Calculated properties

[HSE06] interstitial H near the interface of pseudomorphic Al0.5Ga0.5N on GaN(0001), 2.7 Å into the GaN from interface 1, the Ga face, (0001), of GaN against Al0.5Ga0.5N, bonded to 1 N at charge +1, bonded to 3 Ga at charge -1 (remark: one site in one model; one charge is only metastable; its depth differs with its charge; this method missed its lab check; includes rebonding): trap energy E_T − E_v in GaN band-edge reference, vertical transition 0 → +1 = 0.02 eV, structural relaxation energy after vertical charging, q = 0 to q = +1 = 3.75 eV, configuration coordinate displacement ΔQ for the +1/0 transition = 7.4 amu^½ Å
[HSE06] nitrogen on the oxygen site near the interface of SiO₂ on polar-face GaN, 1.2 Å into the amorphous SiO2 from interface 2, the N face, (000-1), of GaN against SiO2, at a site bonded to 2 Si (remark: one site in one model; a metastable level; this method missed its lab check): trap energy E_T − E_v in GaN band-edge reference, vertical transition 0 → -1 = 2.48 eV, structural relaxation energy after vertical charging, q = 0 to q = -1 = 0.76 eV, trap energy E_T − E_v in GaN band-edge reference, vertical transition -1 → 0 = 0.99 eV, structural relaxation energy after vertical charging, q = -1 to q = 0 = 0.72 eV, configuration coordinate displacement ΔQ for the 0/-1 transition = 2.0 amu^½ Å